DFT results

GW (G0W0 from PBE) run on SnGeSeTe (Pmn2_1, no. 31) finished: calculated band gap = 0.38 eV
GGA-PBE run on SiGe (I-4m2) finished: calculated band gap = 0.50 eV; vs experiment: Si0.5Ge0.5 (alloy, amorphous): optical gap 1.45 eV (film, hydrogenated a-Si,Ge:H, about 50 at.% Ge, glow discharge, Tauc plot)